rev-vdW-DF2 predicts that the Sb_Fe defect in FeI2 in P-3m1, #164 (1 in 8) has an a-axis lattice constant of 4.028 angstrom, a c of 6.660 angstrom, an average bond length at the dopant site (6 nearest neighbors) of 2.987 angstrom and a change in cell volume per atom of 4.035 %.
GGA-PBE predicts that ordered Ga0.75Al0.25N in Pmc2_1, #26 has an a-axis lattice constant of 3.195 angstrom, a lattice constant b of 11.06 angstrom and a c of 5.194 angstrom.
GGA-PBE predicts that B2 AlCo has an a-axis lattice constant of 2.852 angstrom, a calculated density of 6.151 g cm⁻³, an average nearest-neighbor distance ⟨d_NN⟩ of 2.470 angstrom and an average nearest-neighbor distance around Co (CN = 8) of 2.470 angstrom. Experiment gives it a = 2.86 Å (CsCl type) and a density of 6.14 g/cm³ (B2, from lattice parameters).
GGA-PBE gives O substituting for N (next to 3 Nb and 3 Ta) in Ta2NbN3 in P-6m2 (1 in 12) an a-axis lattice constant of 2.954 angstrom, a c of 8.702 angstrom, an average bond length at the dopant site (6 nearest neighbors) of 2.262 angstrom and a change in cell volume per atom of 0.208 %.
rev-vdW-DF2 gives the Ta_Mo defect in HfMoSe3Te in P3m1, #156 (1 in 4) an a-axis lattice constant of 3.506 angstrom, a c of 13.32 angstrom, an average bond length at the dopant site (6 nearest neighbors) of 2.611 angstrom and a change in cell volume per atom of 0.710 %.
GGA-PBEsol predicts that cuprite Cu2O has an a-axis lattice constant of 4.249 angstrom, a calculated density of 6.196 g cm⁻³, an average nearest-neighbor distance ⟨d_NN⟩ of 1.840 angstrom and a min. internuclear distance of 1.840 angstrom. When it is measured, a = 4.27 Å (cubic, 300 K) and the density is 6.14 g/cm³ (298 K).
GGA-PBE gives the Sn_In defect (site 2 of 2) in In in P6_3/mmc, #194 (2.78% Sn) an a-axis lattice constant of 3.393 angstrom, a c of 11.06 angstrom, an average bond length at the dopant site (12 nearest neighbors) of 3.385 angstrom and a change in cell volume per atom of 0.035 %.
GGA-PBEsol predicts that Pb4SnSe5 in I4/mmm, #139 has an a-axis lattice constant of 4.293 angstrom and a c of 30.36 angstrom.
GGA-PBE predicts that a (001) slab of Fe2Co (about 12 Å thick ({110} on the underlying cubic axes)) has an a-axis lattice constant of 2.833 angstrom, a lattice constant b of 4.035 angstrom, an average nearest-neighbor distance ⟨d_NN⟩ of 2.431 angstrom and a thickness between the outermost atoms of 9.958 angstrom.
r2SCAN+D3(BJ) gives the P_Se defect (site 4 of 4) in Hf2ZrSe4Te2 in P3m1, #156 (1 in 16) an a-axis lattice constant of 3.814 angstrom, a c of 18.91 angstrom, an average bond length at the dopant site (3 nearest neighbors) of 2.547 angstrom and a change in cell volume per atom of -1.608 %.
GGA-PBE predicts that Mo2W2HO11 in I4mm, #107 has an a-axis lattice constant of 7.531 angstrom and a c of 8.135 angstrom.
PBE+D3(BJ) gives the Si_Ga defect (site 3 of 4) in ordered GaSe0.25S0.75 in P3m1, #156 (1 in 16) an a-axis lattice constant of 3.655 angstrom, a c of 15.54 angstrom, an average bond length at the dopant site (4 nearest neighbors) of 2.270 angstrom and a change in cell volume per atom of -0.678 %.
GGA-PBEsol predicts that the K_Sr defect in SrRuO3 in Imma, #74 (1 in 6) has an a-axis lattice constant of 5.491 angstrom, a lattice constant b of 7.763 angstrom, a c of 5.564 angstrom, an average bond length at the dopant site (5 nearest neighbors) of 2.651 angstrom and a change in cell volume per atom of -0.410 %.
PBE+D3(BJ) predicts that P substituting for S (next to 3 Ta) in TaMoS2Se2 in P3m1 (1 in 8) has an a-axis lattice constant of 3.293 angstrom, a c of 12.33 angstrom, an average bond length at the dopant site (3 nearest neighbors) of 2.437 angstrom and a change in cell volume per atom of -0.037 %.
PBE+D3(BJ) gives Zn2AsBr in R3m, #160 an a-axis lattice constant of 4.124 angstrom, a c of 20.31 angstrom, a calculated density of 4.755 g cm⁻³, an average nearest-neighbor distance ⟨d_NN⟩ of 2.440 angstrom and an average interlayer spacing of 6.771 angstrom.
PBE+D3(BJ) gives the As_Se defect (next to 1 Bi and 2 Sb) in BiSbSe2I2 in Pmn2_1, #31 (1 in 8) an a-axis lattice constant of 4.128 angstrom, a lattice constant b of 8.676 angstrom, a c of 10.46 angstrom, an average bond length at the dopant site (3 nearest neighbors) of 2.772 angstrom and a change in cell volume per atom of -0.350 %.